Task: estimate the PET-OMAD-S (machine-learned potential) result for a nanosheet of In3Sb3Se2STe6 (remark: doubtful: the cell and its end members may not have kept one structure).
Answer: mixing energy relative to isostructural InSbSeTe2 and InSbSTe2 sheets -0.663 meV/atom